When one impact of a neutral 35 eV Ar atom on adsorbate-free amorphous InGaZnO₄ (incident along the normal, aimed at a point 0.1 Å from the middle of the widest gap between the top atoms, trajectory axis 1.13 Å from O sitting 1.8 Å below the top and 1.83 Å from Zn sitting 2.4 Å below the top, slab temperature 0 K) is calculated with RPBE on r2SCAN geometries (remark: not checked against measurements; one trajectory, not a mean; a learned potential made the glass), the lasting energy change (of the relaxed slab and whatever left it, at rest, over the untouched slab and the free projectile) is 2.57 eV.
We ran HSE06+D3(BJ) on a dangling O bond (O bonded to only one Si) near the amorphous SiO₂/single-layer MoS₂ interface (1.1 Å from interface 1 on the amorphous SiO₂ side) (remark: one site in one model; includes a wider rearrangement of the stack; the defect moves or rebonds away from this site; this method missed its lab check) and found that its transition level above valence band of monolayer MoS2 (+1/-1) is 0.34 eV.
When an O atom (bonded to 3 Ga; 2.68 Å from the defect) at interstitial H (charge -1; as a hydroxyl; nearest metals Ga at 2.4 Å, Ga at 2.4 Å, Ga at 2.6 Å, Ga at 2.6 Å and Ga at 2.6 Å) in amorphous Ga2O3 is calculated with HSE06 on r2SCAN geometries (remark: such values missed their lab check; a learned potential made the glass; metals trap two of the electrons; includes a lasting rearrangement of the glass), the quadrupole coupling C_Q of ¹⁷O is 5.23 MHz.
We ran rev-vdW-DF2 on the sublimation Ti2(C8H14NO2)2(OiPr)6(s) → Ti2(C8H14NO2)2(OiPr)6(g) (C8H14NO2 has SMILES COCCN=C(C)C=C(C)[O-]) (molecular crystal (hypothetical), prototype: Zr analogue, space group: P-1, f.u. per primitive cell: 1) (remark: this method missed its lab check on differences between like compounds) and found that its change in zero-point energy on sublimation is -4.1 kJ/mol.
We ran LAK on r2SCAN geometries on hafnium-doped GaAs (F-43m) with a dopant concentration of 3.4×10²⁰ atoms/cm³ (1.56% of the gallium replaced) (periodic charge-neutral doping, pristine r2SCAN lattice constants, SOC not included) (remark: not checked against measurements) and found that its magnetic moment per dopant is 0.95 μB, its magnetic moment on Hf is 0.44 μB and its magnetic moment on Hf's neighbors is -0.05 μB.
We ran r2SCAN+rVV10 on the band of the O-H stretch of hydrogen-bonded OH bonded to Hf and two La (one mode per cell) at the reacting site after the step O-H* + HfCl4 → O-HfCl3* + HCl on hydroxylated hexagonal La₂O₃(0001) surface with 10.0 OH/nm² (1.2 nm² supercell) (remark: one of several forms of this termination; the product may have lower forms) and found that its mean length of the stretching bonds is 0.972 Å, its Cartesian force constant between the bond's two atoms (along the bond) is 44.5 eV/Å² and its hydrogen-bond length from H to O is 2.10 Å.
We ran binary-encounter-Bethe (BEB) theory on G0W0 levels//ωB97X-D3(BJ) on gaseous SiF2(NH2)2 (name: diaminodifluorosilane) (remark: not checked against measurements) and found that its electron energy at the peak of the ionization cross section is 92 eV.
When a complex of a boron-site vacancy and carbon at the boron position in c-boron nitride (charge 0, spin 1, about Cs symmetry, nucleus: N with 3 B at 1.51 to 1.52 Å, 2.75 Å from the atom with the most spin, mean of 2 alike) is calculated with HSE06, the principal ¹⁴N hyperfine value (smallest in size) is 11.8 MHz, the principal ¹⁴N hyperfine value (middle in size) is 12.2 MHz, the principal ¹⁴N hyperfine value (largest in size) is 55.2 MHz and the core-polarization part of the isotropic ¹⁴N hyperfine coupling is -14.3 MHz.
When the gas-phase silylation reaction Ga(CH₃)₃ + SiH₂Cl₂ → Ga(SiHCl₂)(CH₃)₂ + CH₄ is calculated with ωB97X-D3(BJ), the reaction entropy at 298 K and 1 bar is -8.4 J/(mol K).
When interstitial O near the interface of amorphous Al2O3 on monolayer MoS2 (0.2 Å into the monolayer MoS2 from interface 1, bonded to 1 S at charge 0, bonded to 1 Al + 1 S at charge -2) is calculated with HSE06+D3(BJ) (remark: one site in one model; one charge is only metastable; includes a wider rearrangement of the stack; the defect moves or rebonds away from this site; not converged with the cell's size; this method missed its lab check), the transition level above valence band of amorphous Al2O3 (0/-2) is 2.81 eV and the transition level below conduction band of amorphous Al2O3 (0/-2) is 2.63 eV.
We ran optB88-vdW on rev-vdW-DF2 geometries on an ordered monolayer of the carboxylic acid C12H24O3 (R-COOH → RCOO* + ½ H2, R = 11-hydroxyundecyl) on pristine Mo(110) (remark: not checked against measurements; a small difference, which magnifies errors; at one density or more, a carboxylate has bent over, and binds through its carbon too) and found that its reaction energy per added molecule (on going from 4.09 to 4.77 per nm², negative if favourable) is -3.8 eV.
We ran r2SCAN with a full core hole on a hydroxyl's O at interstitial H (charge +1) in amorphous In-Ga-Zn-O (In:Ga:Zn = 1:3:6) (remark: such values missed their lab check; a learned potential made the glass; some sites aren't minima in HSE06; some sites include a lasting rearrangement of the glass) and found that its onset of the O K-edge absorption (where the cross-section reaches 0.25 Mb, with 1 eV broadening, calibrated to ZnO's measured peak, mean over the 3 sites where it's bonded to 1 In and 1 Zn) is 533.10 eV, its onset of the O K-edge absorption (where the cross-section reaches 0.25 Mb, with 1 eV broadening, calibrated to ZnO's measured peak, mean over the 6 sites where it's bonded to 1 In and 2 Zn) is 533.39 eV, its onset of the O K-edge absorption (where the cross-section reaches 0.25 Mb, with 1 eV broadening, calibrated to ZnO's measured peak, mean over the 8 sites where it's bonded to 3 Zn) is 533.83 eV, its centroid of the O K-edge absorption (over 528 to 548 eV, with 1 eV broadening, calibrated to ZnO's measured peak, mean over 31 sites) is 539.51 eV, its centroid of the O K-edge absorption (over 528 to 548 eV, with 1 eV broadening, calibrated to ZnO's measured peak, lowest of 31 sites) is 539.03 eV and its centroid of the O K-edge absorption (over 528 to 548 eV, with 1 eV broadening, calibrated to ZnO's measured peak, highest of 31 sites) is 539.90 eV.
We ran RPBE//rev-vdW-DF2 on Ti(N(CH3)2)2Cl2 adsorbed on Si-terminated C54-TiSi2(111) precovered with 8.8 Si per nm² (1.36 nm² surface supercell) (remark: the same calculation in rev-vdW-DF2 missed its lab check on clean surfaces) and found that its adsorption energy (negative if bound) is 0.83 eV.
When a complex of substitutional sulfur and substitutional carbon in diamond cubic elemental silicon in Fd-3m, #227 (spin-polarized, total moment 1 μB at charge state +1 and 0 μB at charge state 0) is calculated with r2SCAN (remark: from an extrapolated curve; such barriers missed their lab check, and real ones can be far lower), the classical capture barrier from the configuration-coordinate curves (hole capture at charge 0) is 0.05 eV.
When chromium at the hafnium position in HfB₂ (hafnium diboride) in P6/mmm, #191 (chemical-potential range limited by precipitation of the pure elements or by vacancies forming spontaneously, without other compounds as competing phases) is calculated with RPBE on r2SCAN geometries (remark: not checked against measurements; may not be converged with the cell's size), the solution energy (Hf-rich, Cr from bulk Cr) is 3.04 eV and the solution energy (B-rich, Cr from bulk Cr) is 0.11 eV.
When near-interface nitrogen vacancy in a-Al₂O₃/a-Si₃N₄ (within a-Si₃N₄, 3.1 Å beyond interface 2, first shell of 3 Si) is calculated with HISS (remark: one site in one model; not converged with the cell's size; the same calculation in HSE06 missed its lab check), the transition level above valence band of amorphous Si3N4 (+1/-1) is 3.24 eV.
When the reaction Nb(Cp)* → Nb(cyclo[CCHCHCHCH])* + H* on Si-terminated NbSi2(10-12) precovered with 15.6 Si per nm² (1.53 nm² surface supercell) is calculated with rev-vdW-DF2 (remark: this method missed its lab check on clean surfaces' barriers; the surface itself rearranges; the layer rearranges into a lower form than its reference; an adsorbed state may be short-lived; the layer has a lower arrangement that the search missed; the saddle has no imaginary mode on a rigid slab; counts from the reactant's rearranged layer; the layer is metastable; the barrier may be too low, as DFT didn't follow the whole path; the saddle is mainly another motion than the bond's breaking), the activation barrier from the adsorbed reactant is 1.54 eV.
When an O atom (bonded to 1 In and 2 Ga; 3.04 Å from the defect) (the lower in coupling of 2 such) at an O vacancy holding one H (charge -1; as H on metal; the missing O was bonded to 1 In and 2 Ga; nearest metals Ga at 1.4 Å, Ga at 1.6 Å, In at 2.4 Å, Ga at 2.8 Å and Ga at 3.4 Å) in amorphous oxide of In and Ga in the atomic ratio 1:5 is calculated with LAK on r2SCAN geometries (remark: such values missed their lab check; a learned potential made the glass; metals trap two of the electrons, and in HSE06 such forms are almost never as stable as charge +1), the quadrupole coupling C_Q of ¹⁷O is 3.86 MHz.
We ran r2SCAN ΔSCF on r2SCAN+rVV10 geometries on a C atom (in C2H6ClSi; bonded to 3 H and Si; C-Si 1.83 Å) of reacted SiMe2Cl2 (split into C2H6ClSi (on O) and Cl (on Al)) on bare (0001) surface of α-Al₂O₃ (θ = 0.73 nm⁻²) (remark: not checked against measurements; other products may be lower) and found that its core-level C 1s binding-energy shift (relative to C bonded to 3 H and Si in gaseous SiMe2Cl2) is -1.94 eV, its initial-state part of the C 1s shift (relative to C bonded to 3 H and Si in gaseous SiMe2Cl2) is -0.99 eV and its final-state (screening) part of the C 1s shift (relative to C bonded to 3 H and Si in gaseous SiMe2Cl2) is -0.95 eV.
When an O atom (bonded to 2 In and 2 Zn; 2.93 Å from the defect) at an O vacancy (charge 0; the missing O was bonded to 1 In and 3 Zn; nearest metals Zn at 1.7 Å, In at 2.4 Å, Zn at 2.4 Å, Zn at 2.7 Å and Zn at 3.0 Å) in amorphous In-Zn oxide (In:Zn = 1:2) is calculated with r2SCAN (remark: such values missed their lab check; a learned potential made the glass), the quadrupole coupling C_Q of ¹⁷O is -1.71 MHz and the field-gradient asymmetry η is 0.47.
We ran PBEsol on a single Cu adatom at a B step (with a triangular microfacet) of Os(0001) and found that its energy at the step's foot relative to the terrace is -0.546 eV.
We ran r2SCAN on a complex of titanium at the zirconium position and strontium at the zirconium position in m-zirconium(IV) oxide (in the q = -2 charge state) (remark: such values missed their lab check, which had only other elements) and found that its initial-state Zr 3d binding-energy shift from the perfect crystal (one atom 3.1 Å from the defect's centre) is -0.33 eV and its initial-state Zr 3d binding-energy shift from the perfect crystal (one atom 4.3 Å from the defect's centre) is -0.53 eV.
When an O atom (neighbours Ga at 1.86 Å (which has 4 O), Zn at 1.98 Å (4 O), Zn at 2.00 Å (5 O)) in amorphous oxide of Ga and Zn in the atomic ratio 2:1 (no defects, quench #3) is calculated with LAK ΔSCF on r2SCAN geometries (remark: not checked against measurements; a learned potential made the glass), the core-level O 1s binding-energy shift (relative to its element's mean in the defect-free film) is -0.83 eV.
When a Ga atom (bonded to 5 O; 2.61 Å from the defect) at an O vacancy holding two H (charge +2; as one H on metal and a hydroxyl; the missing O was bonded to 2 In, 1 Ga and 1 Zn; nearest metals Zn at 1.8 Å, Ga at 1.9 Å, In at 2.8 Å, In at 2.8 Å and In at 3.2 Å) in amorphous In-Ga-Zn oxide (In:Ga:Zn = 3:2:1) is calculated with LAK on r2SCAN geometries (remark: such values missed their lab check; a learned potential made the glass), the quadrupole coupling C_Q of ⁷¹Ga is 26.4 MHz.